First-principles data

rhombohedral FrRb4I5 [R-3m] was studied in r²SCAN+rVV10, where its francium electric field gradient (V$_{zz}$) equals -8.77 ×10²¹ V/m² and its EFG asymmetry parameter η at the Fr site equals 0.00.
Within DFT-r2SCAN, AsBeLiO$_{4}$ [I$\bar{4}$] is found to have a lithium electric field gradient (V$_{zz}$) of 0.155 ×10²¹ V/m², an EFG asymmetry parameter η at the Li site of 0.00, a magnitude of C$_{Q}$(Li) of 0.150 MHz, a highest-frequency Li NQR line of 0.075 MHz, a beryllium electric field gradient (V$_{zz}$) of -0.053 ×10²¹ V/m² and an EFG asymmetry parameter η at the Be site of 0.00.
AsNiOSi [P4/nmm] was studied in DFT-r2SCAN, where its nickel electric field gradient (V$_{zz}$) equals 1.58 ×10²¹ V/m², its EFG asymmetry parameter η at the Ni site equals 0.00, its magnitude of C$_{Q}$(Ni) equals 6.17 MHz, its highest-frequency Ni NQR line equals 3.09 MHz, its silicon electric field gradient (V$_{zz}$) equals -5.34 ×10²¹ V/m² and its EFG asymmetry parameter η at the Si site equals 0.00.
Within r²SCAN+rVV10, K3CrS3 [C2/m] is found to have a chromium electric field gradient (V$_{zz}$) of -0.59 ×10²¹ V/m², an EFG asymmetry parameter η at the Cr site of 0.63, a magnitude of C$_{Q}$(Cr) of 2.13 MHz and a highest-frequency Cr NQR line of 1.13 MHz.
La$_{2}$Nb$_{3}$Si$_{4}$ [P2$_{1}$/c] was studied in DFT-r2SCAN, where its lanthanum electric field gradient (V$_{zz}$) equals 14.1 ×10²¹ V/m², its EFG asymmetry parameter η at the La site equals 0.52, its magnitude of C$_{Q}$(La) equals 70.5 MHz and its highest-frequency La NQR line equals 14.7 MHz.
Co$_{2}$Hf$_{2}$Zr$_{3}$ [C2/m] was studied in DFT-r2SCAN, where its hafnium electric field gradient (V$_{zz}$) equals -6.97 ×10²¹ V/m², its EFG asymmetry parameter η at the Hf site equals 0.30, its magnitude of C$_{Q}$(Hf) equals 568 MHz, its highest-frequency Hf NQR line equals 121 MHz, its cobalt electric field gradient (V$_{zz}$) equals 6.52 ×10²¹ V/m² and its EFG asymmetry parameter η at the Co site equals 0.36.
F$_{2}$OTc [Pnna] was studied in DFT-r2SCAN, where its technetium electric field gradient (V$_{zz}$) equals 7.73 ×10²¹ V/m², its EFG asymmetry parameter η at the Tc site equals 0.24, its magnitude of C$_{Q}$(Tc) equals 24.1 MHz, its highest-frequency Tc NQR line equals 4.00 MHz, its oxygen electric field gradient (V$_{zz}$) equals 6.60 ×10²¹ V/m² and its EFG asymmetry parameter η at the O site equals 0.88.
Within DFT-r2SCAN, Al$_{2}$Mo$_{3}$W$_{3}$ [R32] is found to have an aluminum electric field gradient (V$_{zz}$) of -0.01 ×10²¹ V/m².
Zr4PdAu [Cmmm] was studied in DFT-r2SCAN, where its palladium electric field gradient (V$_{zz}$) equals -7.07 ×10²¹ V/m², its EFG asymmetry parameter η at the Pd site equals 0.09, its magnitude of C$_{Q}$(Pd) equals 113 MHz and its highest-frequency Pd NQR line equals 33.8 MHz.
Within r²SCAN+rVV10, Cs3HICl [P21/m] is found to have a hydrogen electric field gradient (V$_{zz}$) of 0.012 ×10²¹ V/m², an EFG asymmetry parameter η at the H site of 0.24, a magnitude of C$_{Q}$(H) of 0.0008 MHz, a highest-frequency H NQR line of 0.0007 MHz, an iodine electric field gradient (V$_{zz}$) of -1.64 ×10²¹ V/m² and an EFG asymmetry parameter η at the I site of 0.36.
Within r²SCAN+rVV10, BiCl$_{6}$Tl$_{3}$ [P4$_{2}$/m] is found to have a bismuth electric field gradient (V$_{zz}$) of -2.89 ×10²¹ V/m², an EFG asymmetry parameter η at the Bi site of 0.85, a magnitude of C$_{Q}$(Bi) of 29.5 MHz and a highest-frequency Bi NQR line of 4.62 MHz.
Within r²SCAN+rVV10, C24H38N4NiO4P2S4 [P-1] is found to have a nickel electric field gradient (V$_{zz}$) of -3.51 ×10²¹ V/m², an EFG asymmetry parameter η at the Ni site of 0.48, a magnitude of C$_{Q}$(Ni) of 13.7 MHz, a highest-frequency Ni NQR line of 7.13 MHz, a phosphorus electric field gradient (V$_{zz}$) of -3.34 ×10²¹ V/m² and an EFG asymmetry parameter η at the P site of 0.73.
Within DFT-r2SCAN, Mn$_{2}$Pd$_{9}$Ta [P4/mmm] is found to have a tantalum electric field gradient (V$_{zz}$) of -2.51 ×10²¹ V/m², an EFG asymmetry parameter η at the Ta site of 0.00, a magnitude of C$_{Q}$(Ta) of 193 MHz, a highest-frequency Ta NQR line of 41.3 MHz, a manganese electric field gradient (V$_{zz}$) of 0.56 ×10²¹ V/m² and an EFG asymmetry parameter η at the Mn site of 0.00.
Within r²SCAN+rVV10, PS$_{4}$V [C2/m] is found to have a vanadium electric field gradient (V$_{zz}$) of 5.38 ×10²¹ V/m², an EFG asymmetry parameter η at the V site of 0.66, a magnitude of C$_{Q}$(V) of 6.77 MHz, a highest-frequency V NQR line of 1.38 MHz, a phosphorus electric field gradient (V$_{zz}$) of 1.81 ×10²¹ V/m² and an EFG asymmetry parameter η at the P site of 0.78.
Within DFT-r2SCAN, Ag$_{8}$InZn$_{4}$ [C2/m] is found to have an indium electric field gradient (V$_{zz}$) of -3.99 ×10²¹ V/m², an EFG asymmetry parameter η at the In site of 0.33, a magnitude of C$_{Q}$(In) of 74.6 MHz and a highest-frequency In NQR line of 12.3 MHz.
Ni$_{6}$Sc$_{12}$Si [Im$\bar{3}$] was studied in DFT-r2SCAN, where its scandium electric field gradient (V$_{zz}$) equals -2.09 ×10²¹ V/m², its EFG asymmetry parameter η at the Sc site equals 0.22, its magnitude of C$_{Q}$(Sc) equals 11.1 MHz, its highest-frequency Sc NQR line equals 2.37 MHz, its nickel electric field gradient (V$_{zz}$) equals -8.38 ×10²¹ V/m² and its EFG asymmetry parameter η at the Ni site equals 0.83.